| crystal | space group | theory | atomic volume [Å³/atom] |
|---|---|---|---|
| InSe2 | P-3m1, no. 164 | DFT-LDA | 23 |